Calculated properties

| compound | space group | functional | result |
|---|---|---|---|
| RbLiZnPo2 | I-4m2 | r2SCAN shifted to the HSE06 gap with spin–orbit coupling | ordinary refractive index at 589 nm 3.22; refractive index along the c axis at 589 nm 2.94 |
| C20H25NO5 | P1 | r2SCAN+rVV10 shifted to the HSE06 gap | n(589 nm) at 25° from the a axis 1.60; n (λ = 589 nm, E at 45° to c) 1.75; refractive index for 589 nm light polarised at an angle of 32° to the b-axis 1.77 |
| BaBr5Y | C2/c | r2SCAN+rVV10 shifted to the HSE06 gap | n (λ = 589 nm, E at 31° to c) 1.88; b-axis refractive index at 589 nm 1.90; n(589 nm) at 54° from the a axis 1.94 |
| BaS2SeZr | P4/mmm | r2SCAN+rVV10 shifted to the HSE06 gap | ordinary refractive index at 589 nm 3.36; refractive index along the c axis at 589 nm 3.61 |